Computed values

With GGA-PBE, we obtain for the (11-20) surface plane of CdSeTeZn [P3m1, #156] (t_film = 4.4 Å) a calculated band-gap energy of 2.3 eV.
With GGA-PBE, we obtain for a freestanding sheet of In2SSe [R3m, #160] (4L) a calculated band-gap energy of 0.7 eV.